First-principles data

| crystal | space group | system | method | isotropic surface stress f (tensile positive) [N/m] |
|---|---|---|---|---|
| Sc5SeS4(0 0 1) surface | Immm | terminated by half a layer of ScSe over S | r2SCAN | 1.6 |
| Co4MgSc5(1 0 1) surface | P4/mmm | terminated by Co over Sc and Co | r2SCAN | 0.9 |